Computed values

| compound | symmetry | theory | bulk modulus [GPa] |
|---|---|---|---|
| Nb₂B₃ | Cmcm | DFT-r2SCAN | 288 |
| Ni₂₄OsSi₇ | Pm3̄m | DFT-r2SCAN | 242 |
| Zn₃Ge₅Re₄O₆N₁₀ | Cm | DFT-r2SCAN | 242 |
| tetragonal Nb₅Ge₃ | - | DFT-r2SCAN | 190 |
| SnNb₃O₆ | P6₃ | DFT-r2SCAN | 92 |
| Zr₅Ta₄C₅N₄ | I4/mmm | DFT-r2SCAN | 275 |
| Ta2FeOsAl2 | P4/mmm | DFT-r2SCAN | 196 |
| Sr₃GeI₂ | C2/m | DFT-r2SCAN | 22 |
| KSr7Al4Nb4O24 | P-43m | DFT-r2SCAN | 182 |
| BaAgCuGeS₄ | I4̄ | r2SCAN+rVV10 | 60 |
| Ca₈Pa₇TeF₄₈ | Fm3̄m | DFT-PBEsol | 54 |
| BaHf₆Ta₂Sb₄S₂₄ | P1̄ | DFT-r2SCAN | 23 |
| La₁₆Au₂₄Al₇I | Cm | DFT-r2SCAN | 77 |
| Ba3CaMgSi2N6 | P-1 | DFT-r2SCAN | 80 |
| TaPd₃ | P6₃/mmc | DFT (LDA) | 255 |
| CuHgBeAlTe₄ | Pc | r2SCAN+rVV10 | 55 |
| NaAcTeSe | R3m | r2SCAN+rVV10 | 31 |
| BaZnGe | P6̄m2 | DFT-r2SCAN | 45 |
| TlZr₄Te₅ | P6₃/mmc | r2SCAN+rVV10 | 71 |
| CaCdPd₂Sn₄O₁₂ | Pmmm | r2SCAN+rVV10 | 183 |
| Fe2P-type Pt₂Ge | - | DFT-r2SCAN | 191 |
| MnFeOs₂ | Cmcm | DFT-r2SCAN | 231 |
| CaYO₂ | R3̄m | DFT-r2SCAN | 139 |
| kappa-Hf₉Re₄B | - | DFT-r2SCAN | 175 |